{"compound": "β-Si3N4", "space_group": "P63/m", "system": "interstitial P, charge +2, 1 unpaired electron", "method": "PBEsol", "on-site spring constant k_min of phosphorus in the most compliant direction [eV/Å²]": 3.3, "on-site IFC of P (intermediate axis) [eV/Å²]": 10.3, "P self-force constant along the stiffest principal axis [eV/Å²]": 11.6}
{"compound": "zinc-blende GaAs", "space_group": "F-43m", "system": "interstitial P, charge -1", "method": "r2SCAN", "on-site spring constant k_min of phosphorus in the most compliant direction [eV/Å²]": 6.0, "on-site IFC of P (intermediate axis) [eV/Å²]": 12.2, "P self-force constant along the stiffest principal axis [eV/Å²]": 18.2}